DFT results

Q: What does HSE12s give for Cu4NiSn (space group C2)?
A: The density of states within about 0.2 eV of the Fermi level is 0.230 states/eV per atom.

Task: estimate the r2SCAN-L result for Cr3W (space group Immm, orthorhombic).
Answer: density of states within about 0.2 eV of the Fermi level 0.682 states/eV per atom and mean Fermi velocity 4.742 10⁵ m/s

Task: estimate the r2SCAN meta-GGA result for Ag3CuRu2 (space group Amm2) (+0.75% biaxial strain in the (001) plane).
Answer: density of states within about 0.2 eV of the Fermi level 0.644 states/eV per atom, spin polarisation near the Fermi level -51.14 %, largest spin moment on one atom 1.870 μB, energy relative to the unstrained cell 1.192 meV/atom and mean in-plane stress, positive in tension 1.757 GPa

Q: What does AM05 give for HfNi2Al5 (space group I4/mmm, tetragonal) (-4.5% equibiaxial strain in (001))?
A: The density of states within about 0.2 eV of the Fermi level is 0.267 states/eV per atom and the energy relative to the unstrained cell is 51.08 meV/atom.